Simulation summary

We ran PBEsol on the (100) surface of Pt2Pd2Ni5 (C2/m) (20.8 Å film) and found that its surface energy is 2.34 J/m2.
We ran HISS on Y2SiSe (P4/mmm) and found that its density of states within about 0.4 eV of the Fermi level is 0.154 states/eV per atom.
We ran LDA on a two-dimensional structure of Mg2Al2S3Te2 (P-3m1) (layer count 1) and found that its ionization energy is 5.49 eV.
When Rh6Al6Si2Ge (R-3) is calculated with HISS, the computed band gap is 0.00 eV.